r²SCAN+rVV10 predicts that Hf1 Nb1 Se2 Te2 [C2/m] (under biaxial strain of +0.5% in the (100) plane) has a lattice constant a of 14.61 Å, a lattice constant b of 3.707 Å, a lattice constant c of 6.488 Å, a density of 7.143 g/cm³, a mean distance to the nearest neighbour of 2.698 Å and a shortest distance from Nb to its first shell of neighbours of 2.635 Å.
r²SCAN gives F1 O3 Sr2 Y1 [P4/nmm] a theoretical band gap of 3.66 eV.
PBEsol+DMFT predicts that 2H-NbS2 (ε_[11-20] = -1%, uniaxial) has a largest lasting moment of a d shell in the paramagnet of 0.249 μB, a largest instantaneous moment of a d shell of 1.690 μB and a mass enhancement of the quasiparticles of 1.163.
TM gives ReFeCoGe [F-43m] a net magnetic moment of 0.93 μB/atom.
GGA-PBEsol predicts that Al6 Mn1 Sn2 [P-62m] (remark: without LO-TO splitting) has a highest zone-center phonon frequency of 327 cm-1.
HISS gives Al1 C2 V4 Zn1 [P-6m2] a theoretical band gap of 0.00 eV.
HSE12s gives Al1 As2 In2 P1 [P3m1] (at a pressure of 6 GPa) a theoretical band gap of 1.60 eV.
GGA-PBEsol predicts that Se1 Ta2 [C2/m] has a formation energy of -0.46 eV/atom.
PET-OMat-S (machine-learned potential) predicts that Be1 Li2 Mg1 N2 [R3m] has a volume of 8.8 Å³/atom.
GGA-PBEsol gives Al1 Ca2 Co1 O6 [C2/m] a net magnetic moment of 0.20 μB/atom.
HSE gives N4 V1 [P-1] (remark: not the ground state; doubtful) a volume of 8.9 Å³/atom.
r²SCAN gives O1 Sc2 Ti1 [P63/mmc] (under biaxial strain of -1% in the (0001) plane) a theoretical band gap of 0.00 eV.
GGA-PBEsol gives Ce1 F1 N1 [R-3m] a volume of 14.1 Å³/atom.
DFT-LDA gives Al8 Co1 Ni4 Pt1 [P2/m] a density of states within about 0.4 eV of the Fermi level of 0.295 states/eV per atom.
r²SCAN gives La3ScPt4 [P4/mmm] (on the lattice of Ca3ScPt4) an elastic constant C44 of 29.06 GPa, a Poisson's ratio (Hill average) of 0.420, a longitudinal speed of sound in a polycrystal of 3.919 km/s, a transverse speed of sound in a polycrystal of 1.456 km/s and an elastic Debye temperature of 181.1 K.
HSE gives PbAg2GeO4 [I222] (at 4 GPa) a mean electron effective mass of 0.66 m_e.
GLLB-SC gives Ca1 In2 O6 Si1 [Cc] (under biaxial strain of -3.6% in the (001) plane) a theoretical smallest direct gap of 4.718 eV.
r²SCAN predicts that Al10 Ta1 Ti1 [R-3] (under biaxial strain of -1.5% in the (11-20) plane) has a lattice constant c of 26.20 Å, a density of 4.423 g/cm³, a mean distance to the nearest neighbour of 2.710 Å, a shortest distance from Ta to its first shell of neighbours of 2.731 Å, a longest distance from Ta to its first shell of neighbours of 2.895 Å and a strain normal to the (11-20) plane of 1.016 %.
r²SCAN gives AlSr2NbO6 [P4/mmm] a volume of 12.0 Å³/atom.
rVV10 predicts that C12H10N2Te2 [P1] (at 4.5 GPa) (remark: doubtful: the cell isn't fully relaxed) has a lowest optical phonon at the zone centre (negative if imaginary) of 57.64 cm⁻¹.
r²SCAN gives Nb5 Ni1 Pt1 Ti1 [Pmm2] a formation energy of -0.32 eV/atom.
GGA-PBEsol gives K2PbSnGeS4 [Cm] a formation energy of -0.71 eV/atom.
PET-OMat-S (machine-learned potential) predicts that Ag2MgGeSe3Te [Cm] has a lowest optical phonon at the zone centre (negative if imaginary) of 27.68 cm⁻¹.
r²SCAN gives Ba2CoOsO6 [Fm-3m] a density of states within about 0.2 eV of the Fermi level of 0.712 states/eV per atom, a spin polarisation near the Fermi level of 30.21 % and a largest spin moment on one atom of 2.787 μB.
HSE06+D3 gives C8H7ClO2Ru [P-1] (at a pressure of 2 GPa) a theoretical band gap of 3.99 eV.
HSE gives C1 In2 S1 [I-42d] (ε_[110] = +4.5%, uniaxial) a mean transverse strain of -1.377 %.
GGA-PBEsol predicts that Br5 Cs1 Sn2 [I4/mcm] (ε_[110] = +1.5%, uniaxial) has an energy relative to the unstrained cell of 0.683 meV/atom and a uniaxial stress, positive in tension of 0.459 GPa.
HSE gives Mg1 Rh2 Sn2 Y1 [P-3m1] a bulk modulus of 97 GPa.
TASK predicts that Sr2PtAuGa12 [I4/mmm] has a density of states within about 0.4 eV of the Fermi level of 0.239 states/eV per atom.
r²SCAN+SOC predicts that Ag12 Al5 Sn1 [P-62m] has a density of states within about 0.4 eV of the Fermi level of 0.285 states/eV per atom.
HSE gives Pb2Cd6Se7S [Cm] a mean distance from the Cd site to its first shell of neighbours of 2.840 Å.
r²SCAN gives Mn5CoNi [R3m] (+2% biaxial strain in the (0001) plane) a density of states within about 0.2 eV of the Fermi level of 1.386 states/eV per atom, an energy relative to the unstrained cell of 15.29 meV/atom and a mean in-plane stress, positive in tension of 11.27 GPa.